First-principles data

Within r2SCAN, O at the Σ3 symmetric tilt boundary with (112) boundary plane and [1-10] tilt axis in fcc Ir (solute coverage of one atom per 0.72 nm²) (remark: this method missed its lab check) is found to have a segregation energy at the preferred site with respect to the substitutional position in bulk Ir (negative = exothermic) of -0.66 eV.